## La3Rh4Sn4 [Immm]
BEEF-vdW results
mean density of states in a window of roughly ±0.4 eV centred on E_F: 0.704 states/eV per atom

## CdPb3S4 [P4/mmm]
LDA results
lowest zone-centre optic mode frequency (negative when imaginary): -42.51 1/cm

## CCaRu [P4/nmm], at 1.5 gigapascals
PBEsol results
cell volume per atom: 18.0 Å3/atom

## HfPtS3Te [P3m1], +3% uniaxial strain parallel to [0001]
rev-vdW-DF2 results
theoretical minimum direct band gap: 0.901 eV